First-principles data

Q: What does HSEsol give for GeBi2Se2Te2 (space group R3m)?
A: The computed band gap is 0.77 eV.

Task: estimate the r2SCAN meta-GGA result for neutral antisite W on the Ta sublattice (W_Ta) in WTaO4 (space group Cmmm) (vs. pure elements, 24 atoms/cell) (remark: doubtful).
Answer: formation energy 1.40 eV

Q: What does r2SCAN+SOC give for the (010) surface of WZrSi2 (space group Pmc21) (5.0 Å film) (remark: doubtful: it includes the strain energy of another functional's geometry)?
A: The surface energy is 1.96 J/m².

Q: What does HSE06 hybrid DFT give for the (11-20) surface of MgAl2N2 (space group R-3m) (6.1 Å film)?
A: The electron affinity is 2.78 eV.

Task: estimate the DFT (PBEsol) result for C at the Ge position (C_Ge) (site 2 of 2) in ordered Ge0.3Si0.7 (space group Cm) (1 out of 9).
Answer: computed widest gap near the Fermi level 0.402 eV and computed gap between filled and empty levels 0.402 eV
In the lab, Ge0.3Si0.7 (alloy, amorphous) shows an optical gap of 1.5 eV (film, hydrogenated (a-SiGe:H), Tauc plot).

Task: estimate the DFT (PBEsol) result for ordered Sn0.5Ge0.5O2 (space group Cmmm).
Answer: computed band gap 0.57 eV

Q: What does DFT (PBEsol) give for a (100)-oriented HPbOBr surface (space group Pnma) (thickness t = 10.9 Å)?
A: The computed band gap is 2.73 eV.

Q: What does r2SCAN meta-GGA give for a (010)-oriented CoLiF4 surface (space group P21/c) (thickness t = 4.8 Å) (remark: not the ground state)?
A: The mean distance to the nearest neighbour is 1.824 Å, the distance between the film's outermost nuclei is 4.263 Å and the shortest distance between two atoms is 1.775 Å.

Task: estimate the r2SCAN meta-GGA result for Li4Cl3Br (space group C2/m).
Answer: computed band gap 6.54 eV

Q: What does DFT (PBEsol) give for ZrGeO4 (space group F222)?
A: The density is 5.062 g/cm³, the mean distance to the nearest neighbour is 1.931 Å and the mean distance from Zr to its 6 nearest neighbours is 2.075 Å.

Q: What does DFT (PBEsol) give for a neutral Al vacancy (V_Al) in B8 AlAs (72-atom host supercell) (remark: doubtful)?
A: The density of states within about 0.4 eV of the Fermi level is 0.284 states/eV per atom.

Q: What does rSCAN give for a neutral native O interstitial (O_i) in ordered Sn0.5Si0.5O2 (space group Cmmm) (vs. pure elements, 24 atoms/cell) (remark: doubtful: it includes the strain energy of another functional's geometry)?
A: The formation energy is 1.53 eV.

Q: What does DFT (PBEsol) give for Hf2N2O (space group Cm)?
A: The mean distance from Hf to its 4 nearest neighbours is 2.119 Å.

Task: estimate the DFT-LDA result for a (110)-oriented chalcopyrite CdGeAs2 surface (thickness t = 6.3 Å).
Answer: electron affinity 4.88 eV

Task: estimate the DFT (PBEsol) result for a (110)-oriented Al3Au3Ni2 surface (space group P4mm) (thickness t = 11.5 Å).
Answer: surface energy 1.09 J/m²

Q: What does r2SCAN meta-GGA give for an atomically thin sheet of WNbS4?
A: The density of states within about 0.4 eV of the Fermi level is 0.393 states/eV per atom.

Task: estimate the HSE06 hybrid DFT result for a (010)-oriented GaIn3As2Sb2 surface (space group Cm) (thickness t = 8.8 Å).
Answer: computed smallest direct gap 1.375 eV

Task: estimate the MACE-MPA-0 (machine-learned potential) result for ScVGe4 (space group F222).
Answer: volume 16.2 Å³ per atom

Task: estimate the MACE-MPA-0 (machine-learned potential) result for a neutral Hf vacancy (site 3 of 3) in Hf3Zr (space group Pmm2) (32-atom cell, Hf-rich).
Answer: formation energy 2.43 eV

Q: What does r2SCAN meta-GGA give for a (110)-oriented half-Heusler PtYSb surface (thickness t = 6.9 Å)?
A: The surface energy is 1.25 J/m².

Q: What does DFT-LDA give for a (100)-oriented Al2GaLi3O6 surface (space group C2/m) (thickness t = 8.7 Å) (remark: doubtful: it includes the strain energy of another functional's geometry)?
A: The surface energy is 2.46 J/m².

Task: estimate the DFT (PBE) result for ZnHgSeTe (space group Pmm2).
Answer: lattice constant a 4.345 Å, lattice constant b 4.397 Å and lattice constant c 6.238 Å

Task: estimate the HSE06@PBE result for the (010) surface of LaSeBr (space group Pnma) (9.0 Å film).
Answer: electron affinity 3.49 eV

Q: What does DFT (PBEsol) give for Ta3SiGe5 (space group C2)?
A: The density is 11.07 g/cm³, the mean distance to the nearest neighbour is 2.624 Å, the lattice constant a is 4.916 Å, the lattice constant b is 8.507 Å, the lattice constant c is 6.703 Å and the β of the conventional cell is 90.08 °.

Task: estimate the DFT (PBEsol) result for neutral antisite Al on the Sc sublattice (Al_Sc) (site 2 of 3) in AlSc2N3 (space group P2/m) (24-atom host supercell).
Answer: computed widest gap near the Fermi level 0.597 eV and computed gap between filled and empty levels 0.597 eV

Q: What does DFT-LDA give for a (111)-oriented fluorite-type CoSi2 surface (space group Fm-3m) (thickness t = 15.4 Å)?
A: The work function is 5.21 eV.
In experiments on CoSi2 (Fm-3m), the work function is 4.4 eV (approximate mid-value of reported values).

Task: estimate the optB88-vdW result for ZrO2 (space group P42/nmc).
Answer: electron effective mass 0.79 electron masses

Q: What does PBE0+D3(BJ) give for a (10-10)-oriented wurtzite InAs surface (thickness t = 7.5 Å)?
A: The electron affinity is 3.51 eV.
In the lab, InAs (cubic, F-43m) shows an electron affinity of 4.9 eV.

Q: What does DFT (PBE) give for AlNi6Si (space group P4/mmm) (remark: doubtful)?
A: The density of states within about 0.4 eV of the Fermi level is 0.727 states/eV per atom and the spin polarisation near the Fermi level is -20.49 %.

Q: What does PET-OMat-S+D3(BJ) (machine-learned potential) give for SnSi2Ge3 (space group Imm2)?
A: The bulk modulus is 65 GPa.

Task: estimate the HSE06@PBE result for AlGa5P6 (space group P1).
Answer: computed band gap 2.27 eV

Q: What does DFT (PBE) give for the (11-20) surface of Rb2PtC2 (space group P-3m1) (5.5 Å film)?
A: The computed band gap is 0.52 eV.